Computed values

formula  space group  system  functional  lattice parameter a [Å]  c [Å]  average distance from the dopant site to its nearest neighbor [Å]  ΔV_atom/V_atom [%]
rhombohedral CdInAlO4  R3m  Cl dopant on an O site (site 2 of 4), ε_biaxial = +1.5%, strain plane (0001) in the ordered-cell basis, Cl doping level 6.25%  DFT (PBEsol)  3.370  27.76  2.289  4.194